Within rev-vdW-DF2, the reaction Ni(cyclo[CCHCHCHCH])(NO)* → Ni(NO)* + cyclo[CCHCHCHCH]* on Al/Ni-terminated NiAl(110) (remark: the barrier may be too low, as DFT didn't follow the whole path; DFT didn't follow the whole path) is found to have a breaking Ni-C bond distance at the TS of 3.35 Å, an imaginary frequency of the transition state (magnitude, rigid slab) of 71 1/cm, a total net Bader charge of the adsorbed species in the TS geometry of -2.67 e and a ZPE difference between transition state and initial state of -0.07 eV.
Within rev-vdW-DF2, the reaction NiCp2* → Ni(Cp)* + (Cp)* on Si-terminated NiSi2(111) (remark: DFT didn't follow the whole path) is found to have a breaking Ni-C bond distance at the TS of 2.12 Å, an imaginary frequency of the transition state (magnitude, rigid slab) of 26 1/cm, a total net Bader charge of the adsorbed species in the TS geometry of -0.53 e and a ZPE difference between transition state and initial state of -0.04 eV.
Within rev-vdW-DF2, the reaction Ni(CH2CHCH2)(Cp)* → Ni(CH2CHCH2)* + (Cp)* on Ni-terminated δ-Ni2Si(100) (axes b < a < c) (remark: the saddle has no imaginary mode on a rigid slab) is found to have a breaking Ni-C bond distance at the TS of 3.15 Å, a total net Bader charge of the adsorbed species in the TS geometry of -0.67 e and a ZPE difference between transition state and initial state of -0.05 eV.